DFT results

crystal, system, method, remark, result
"fluorinated anatase TiO2(001), with 4.7 terminal F per nm²", "recoil ejection of TiF from the surface, E_recoil = 15.42 eV applied to TiF as a whole along the outward surface normal, 4 Ti-O surface bonds, Ti 1.45 Å below the topmost atom, 1.28 nm² cell, 0 K, single trajectory, desorbing fragment = kicked atoms and any ligands dragged along, minus those lost", r2SCAN molecular dynamics, -, rise of the departing fragment (at 94.18 fs) 3.53 Å; rise of the departing fragment (at 111.55 fs) 4.02 Å; rise of the departing fragment (at 131.7 fs) 4.53 Å
amorphous SiO2 slab bearing 1.4 free OH groups per square nanometer, "recoil ejection of Si(OH) from the surface, E_recoil = 20.29 eV applied to Si(OH) as a whole along the outward surface normal, 3 Si-O surface bonds, Si 1.05 Å below the topmost atom, 1.45 nm² cell, 0 K, single trajectory, desorbing fragment = kicked atoms and any ligands dragged along, minus those lost", r2SCAN molecular dynamics, a learned potential made the glass, rise of the departing fragment (at 90.88 fs) 3.51 Å; rise of the departing fragment (at 126.61 fs) 4.00 Å
clean W(110) surface after addition of 3.5 H/nm², "recoil ejection of WH from the surface, single trajectory, E_recoil = 10.88 eV, whole-group kick of WH (shared ligands counted) outward along the normal, 10 W-W + 2 H-W anchoring bonds, W depth 1.06 Å below the highest atom, 0.85 nm² cell at 0 K, departing fragment = kicked atoms + attached ligands − anything broken off", r2SCAN molecular dynamics, -, rise of the departing fragment (at 174.62 fs) 3.51 Å; rise of the departing fragment (at 234.34 fs) 4.01 Å; rise of the departing fragment (at 305.45 fs) 4.50 Å
fluorinated (-111) surface of monoclinic HfO2 with 18.3 fluorine atoms per square nanometer, "recoil ejection of HfF from the surface, kick 25° from the outward normal at a random open azimuth to the group HfF as a whole, which has 3 Hf-O and 4 Hf-F bonds to the surface and whose Hf lies 1.78 Å below the highest atom, 1.31 nm² cell at 0 K, one trajectory after a recoil of 13.0 eV, the departing fragment being the kicked atoms with any ligands that hung on them, less any that have broken away", r2SCAN molecular dynamics, "may be off, as the trajectory didn't conserve energy well", rise of the departing fragment (at 18.22 fs) 0.57 Å; rise of the departing fragment (at 35.48 fs) 1.07 Å; rise of the departing fragment (at 53.48 fs) 1.53 Å; rise of the departing fragment (at 74.48 fs) 2.01 Å; rise of the departing fragment (at 101.36 fs) 2.50 Å; rise of the departing fragment (at 140.9 fs) 3.03 Å
clean Al(110) surface after addition of 6.7 Br/nm², "recoil ejection of Al from the surface, kick along the outward normal to the Al atom, which has 7 Al-Al and 2 Al-Br bonds to the surface and lies 2.24 Å below the highest atom, 0.90 nm² cell at 0 K, one trajectory after a recoil of 9.541 eV, the departing fragment being the kicked atoms with any ligands that hung on them, less any that have broken away", r2SCAN molecular dynamics, -, rise of the departing fragment (at 6.6 fs) 0.54 Å; rise of the departing fragment (at 13.85 fs) 1.07 Å; rise of the departing fragment (at 21.97 fs) 1.50 Å; rise of the departing fragment (at 44 fs) 2.01 Å; rise of the departing fragment (at 149.56 fs) 2.51 Å; rise of the departing fragment (at 211.89 fs) 3.05 Å
"Ru(0001), with a full layer of H in fcc hollows", "recoil ejection of RuH from the surface, recoil of 8.631 eV along the outward normal given to the entire RuH group with the ligands it shares with neighbours, 9 Ru–Ru, 2 Ru–H and 2 H–Ru bonds to the surface, Ru 1.04 Å beneath the top atom, cell area 1.01 nm², 0 K, one trajectory, leaving fragment counted as the kicked atoms and ligands that stayed on, excluding any that detached", r2SCAN molecular dynamics, -, rise of the departing fragment (at 13.99 fs) 0.55 Å; rise of the departing fragment (at 27.19 fs) 1.02 Å; rise of the departing fragment (at 42.59 fs) 1.53 Å; rise of the departing fragment (at 59.77 fs) 2.04 Å; rise of the departing fragment (at 79.57 fs) 2.53 Å; rise of the departing fragment (at 105.97 fs) 3.03 Å